Computed values

We ran PBEsol on interstitial N at the coincidence interface of tetragonal WSi2(110) with N-terminated TiN(111) (A = 0.71 nm² per solute, coincidence lattice of 4:9 surface meshes, azimuthal rotation 0.2°, TiN strained by 1.2% and 0.4%) (remark: not checked against measurements; an idealized interface, with no sites tried inside the TiN) and found that its segregation energy from an interstitial site in bulk WSi2 (negative if bound) (most stable site) is -3.41 eV.

We ran DD-PBE0 on HSE06 geometries on the Fe_Si defect in diamond cubic Si in Fd-3m, no. 227 (charge +1, spin 3/2, about Cs symmetry, nucleus: Si with 4 Si at 2.35 to 2.38 Å, 3.92 Å from the atom with the most spin) (remark: not fully relaxed; may be spin-contaminated; not a gapped ground state in this method; sensitive to the k-mesh; the isotropic part lacks core polarization) and found that its isotropic ²⁹Si hyperfine coupling a is -6.49 MHz and its axial ²⁹Si hyperfine coupling b (A∥ = a + 2b) is -0.81 MHz.

We ran ωB97M-V//r²SCAN+rVV10 on the etch reaction GaF3(s) + CH3OH(g) → GaF2(OCH3)(g) + HF(g) of bulk GaF3 in R-3c (remark: only r2SCAN+rVV10 has a lab check's verdict) and found that its overall reaction energy per atom removed is 2.96 eV.

We ran r2SCAN on the Σ9 (114)[1-10] symmetric tilt grain boundary in rock-salt TiN (remark: not checked against measurements) and found that its grain boundary energy is 2.567 J/m² and its excess volume per area is 1.12 Å.